| Crystal | Space group | Case | Functional | Remark | Result |
|---|---|---|---|---|---|
| ScWO4 | Cmmm | - | r2SCAN+U | - | crystal density 6.93 g cm⁻³; energy above the convex hull of competing phases -14 meV per atom |
| Co2Zn2B | C2/m | - | LDA | - | G 54 GPa; elastic modulus 146 GPa |
| CdZn3Sn4N8 | P-4 | (111) surface | r2SCAN+rVV10 | may be polar | γ_surf 2.06 J/m² |
| Co3Bi2S2 | I2_13 | - | r2SCAN+rVV10 | - | formation enthalpy -0.17 eV/atom |
| (110)-oriented GeV2O6 surface | P4_2/mnm | on: anion | r2SCAN+U | - | ΔE_H* (anion site) -1.21 eV |
| Zn2AlSbTe2 | Cc | - | G0W0 with spin-orbit coupling | - | computed VBM–CBM gap 2.25 eV |
| HeY8P8 | F-43m | no spin | r2SCAN | - | formation enthalpy -1.65 eV/atom |
| RbBiO2 | C2/c | - | r2SCAN | - | formation enthalpy -1.47 eV/atom |